Calculated properties

With PBEsol on r2SCAN+rVV10 geometries, we obtain for the short-circuited W(110)/Pca2_1-Hf0.5Zr0.5O2(001)/W(110) heterostructure (8 cation planes thick, ordered alloy, bcc W strained to fit the film, abrupt single-domain model, polarization counted from cubic fluorite, with 1/6 O removed for each outermost cation at its top interface, polarized away from the top interface) (remark: not checked against measurements) an out-of-plane electric field in the film (negative when opposite to the polarization) of 2.8 MV/cm.